DFT results

Calculations on ErRh2Si2 in I4/mmm with r²SCAN yield an electron-phonon coupling parameter λ_ep of 0.34, a percentage of the electron-phonon coupling constant λ from the three lowest branches of 26 %, a T_c (superconducting, no 4f moments) of 0.00 K, a superconducting transition temperature from an anisotropic calculation without 4f moments of 0.11 K, a renormalized Sommerfeld coefficient γ_0(1 + λ_ep) of 6.9 mJ/(K² mol of formula units) and a DOS at E_F summed over both spin channels of 0.44 per eV per atom.
Calculations on AgAuAl2O4 in P-6m2 with r²SCAN yield a u_rms of Ag along c at 298 K of 0.062 Å, a √⟨u_⊥c²⟩ of Ag at 298 K of 0.083 Å, a u_rms of Au along c at 298 K of 0.060 Å, a √⟨u_⊥c²⟩ of Au at 298 K of 0.069 Å, a u_rms of Al along c at 298 K of 0.066 Å and a √⟨u_⊥c²⟩ of Al at 298 K of 0.058 Å.